orthorhombic Sc6FeCu5 (space group Immm, orthorhombic) / DFT-r2SCAN / states at the Fermi level per eV per atom of its element (Sc 3d): 0.83 / states at the Fermi level per eV per atom of its element (Fe 3d): 0.79 / states at the Fermi level per eV per atom of its element (Cu 3d): 0.13
Ni2PtZn (space group I4/mmm) / DFT-r2SCAN / states at the Fermi level per eV per atom of its element (Ni 3d): 1.23 / states at the Fermi level per eV per atom of its element (Pt 5d): 0.70 / states at the Fermi level per eV per atom of its element (Zn 3d): 0.015